{"compound": "rock-salt ClK (110) surface", "system": "11.0 Å thick film", "method": "LDA", "surface energy [J/m2]": 0.39, "experiment": "ClK (Fm-3m): mean surface energy 0.11 J/m² (298 K)"}
{"compound": "monoclinic ordered Sc0.75Al0.25N (010) surface", "space_group": "No. 12", "system": "4.6 Å thick film", "method": "GGA-PBEsol", "surface energy [J/m2]": 3.09}